## YCaAgF₆ (P3)
r²SCAN results
remark: without LO-TO splitting
highest phonon wavenumber at q = 0 (without LO–TO splitting): 418 cm⁻¹